DFT results

## orthorhombic KO2Cl (space group Cmcm), tellurium substitutional on chlorine, 1 of 8 replaced
r²SCAN+D3(BJ)-ATM results
substitution energy: -1.52 eV